First-principles data

We ran DFT (LDA) on Sc- and Cl-doped o-ZrO2 (Pca2₁), Sc on 3.12% of cation sites and Cl on 1.56% of anion sites (zero stress, one Zr31ScO63Cl special quasirandom structure (SQS)) (remark: not checked against measurements) and found that its BH is 216 GPa and its VRH shear modulus is 107 GPa.
We ran r2SCAN+rVV10 on the etch step (*O)2SiF(OH) + HF(g) + H2O(g) → (*O)SiF2(OH) + *OH + H2O(g) (HF breaking the Si-O back bond, with H2O as the proton's relay) on OH-covered SiO2 (0001) surface (α-quartz model) with 9.7 silanediol-type hydroxyls per nm², counted as OH (1.44 nm² supercell) and found that its ZPVE correction to the pre-reaction co-adsorption energy of both molecules is 0.18 eV and its difference in zero-point vibrational energy between the separated products and the separated reactants is 0.10 eV.
We ran r2SCAN+rVV10 on yttrium-doped tetragonal Hf0.5Zr0.5O2 (space group P42/nmc) with Y on 6.25% of its cation sites and compensating vacancies on 1.56% of its O sites (on a (111) polar-phase template at 0% epitaxial strain, in its own energetically favored orientation, one Hf15Zr15Y2O63 quasirandom configuration) (remark: this method missed its lab check) and found that its total energy relative to the ferroelectric orthorhombic (Pca2_1) film is 21.4 meV per formula unit.
When an O atom (bonded to 2 Ga and 1 Zn at 1.78 to 2.00 Å) in amorphous GaZnO_x (Ga/Zn = 1/5) (defect-free quenched configuration #1) is calculated with r2SCAN with semicore states (remark: such values missed their lab check; a learned potential made the glass), the C_Q(¹⁷O) is 5.13 MHz.
When initially unpassivated aluminum (111) surface with hydrogen adsorbed to an areal density of 1.2 atoms/nm² (0.83 nm² supercell) is calculated with r2SCAN+rVV10, the mean Bader atomic charge qB of added fcc-site H bonded to 3 neighboring Al is -1.00 e and the avg. H-Al bond length (fcc hollow, added H bonded to 3 Al) is 1.904 Å.
When N on O's site next to Sn on Ga's site in InGaZnO4 (P2/m) (Ga and Zn ordered in rows, charge +1, spin 1/2, on the O site with 2 Ga and 2 Zn at a mean 2.03 Å, about C1 symmetry, nucleus: Zn with 3 O at 1.95 to 1.99 Å and 1 N at 1.98 Å, 1.98 Å from the atom with the most spin) is calculated with PBEsol on HSE06 geometries (remark: the isotropic part lacks core polarization), the isotropic hyperfine coupling constant of ⁶⁷Zn is -17.3 MHz and the axial hyperfine parameter b(⁶⁷Zn) (where A∥ = a + 2b) is -2.44 MHz.
When an O vacancy near the interface of amorphous SiO2 on amorphous InGaZnO4 (5.9 Å into the amorphous SiO2 from interface 2, total charge 0, reaction: Si-Si + HF → Si-F + H-Si) is calculated with DFT-r2SCAN (remark: one path at one site in one model; may include a change elsewhere in the stack; the reactants have a lower arrangement; only H's modes are counted; not checked against measurements), the ZPE correction to the forward barrier (H) is -0.136 eV, the ΔZPE of the forward barrier for D is -0.096 eV, the zero-point energy correction to the reverse barrier for hydrogen is -0.105 eV, the ZPVE correction to the reverse reaction barrier with D is -0.074 eV, the ZPE(final state) − ZPE(initial state), H isotope is -0.031 eV and the difference in zero-point energy between products and reactants, with deuterium is -0.022 eV.
When interstitial nickel (Ni_i) diffusion in TiN (Fm-3m, #225) is calculated with RPBE on r2SCAN geometries (remark: not checked against measurements), the migration energy for three-dimensional diffusion is 1.10 eV and the solution energy at the highest saddle point, relative to bulk Ni is 6.99 eV.
When C-for-Se substitution in suspended single-layer SnSe with puckered (phosphorene-like) structure is calculated with DFT-HSE06 (remark: such sites, shapes and spins missed their lab check), the spin magnetic moment per supercell, charge state -2 is 0.0 Bohr magnetons, the shortest C–Sn bond length, charge state -2 is 2.18 Å and the Bader net charge on carbon in charge state -2 is -1.65 e.
We ran scalar-relativistic Hartree-Fock on a neutral Mn atom interacting with a neutral Fe atom in vacuum (energies in the center-of-mass system, collision at zero impact parameter, lowest state found) (remark: not checked against measurements) and found that its apsis of the collision at 3000 eV is 0.3551 Å.
We ran r2SCAN-D4//ωB97X-D3(BJ) on gaseous AsFBr2 (name: dibromofluoroarsine) (remark: this method's mean absolute error is over its lab check's limit) and found that its vertical ionisation energy (VIE) is 10.28 eV.
When MoHOCl2* → MoOCl2* + H* on Mo(110) is calculated with optB88-vdW//rev-vdW-DF2 (remark: this method puts whole depositions too far uphill; a pose with a barely broken bond is lower), the ΔE_rxn (species adsorbed separately) is -0.16 eV.